Simulation summary

According to DFT (r2SCAN), CrZrGe2 in Pbam, orthorhombic has a volume of 16.6 Å³/atom.
At the DFT (r2SCAN) level, the Pt5Ac3 (10-10) surface in P-62m, hexagonal shows a work function of 3.03 eV.
At the DFT (r2SCAN) level, SnPt2Y in P63/mmc, hexagonal shows a density ρ of 12.30 g/cm³, a ΔE vs. competing phases of -32 meV per atom, an energy of cohesion of 5.75 eV/atom and a N(EF) of 0.44 per eV per atom.
According to hybrid DFT (HSE06), BaSCNCl in P21/m, monoclinic has a theoretical band gap of 5.25 eV.
According to hybrid DFT (HSE06), BaZnBe2O4 in P-62c has an E_form of -2.45 eV/atom.
According to derived from HSE06, and from the study of self-trapping (r2SCAN, with the carrier's self-interaction removed), with any spin-orbit correction, Li2CaGeO4 (lithium calcium germanate) in I-42m, tetragonal has a theoretical Eg (incl. any SOC shift) − STH level depth of 4.11 eV.
According to hybrid DFT (HSE06), Ca2GaSbN4 in P21 (no spin) has a theoretical band gap of 2.56 eV.
At the r2SCAN+rVV10 level, ordered GeTe0.75Se0.25 in R3m, rhombohedral shows a modulus of rigidity (G) of 26 GPa and a Young modulus of 64 GPa.